First-principles data

We ran DFT-r2SCAN on LuNiAl2 in Cmcm and found that its D<sub>calc</sub> is 7.121 g/cm³, its mean nearest-neighbour (NN) spacing is 2.513 Å, its unit cell dimension a is 4.008 Å, its unit-cell parameter b is 9.876 Å, its c lattice constant is 6.779 Å and its mean bond length between the Al site and its 12 nearest neighbours is 2.871 Å.
When MnFe<sub>3</sub>B<sub>4</sub> in C2/m is calculated with DFT-r2SCAN, the D<sub>calc</sub> is 6.749 g/cm³, the mean nearest-neighbour (NN) spacing is 1.967 Å, the unit cell dimension a is 5.859 Å, the unit-cell parameter b is 5.862 Å, the c lattice constant is 8.156 Å and the angle between the a and c axes of the conventional cell is 111.0 degrees.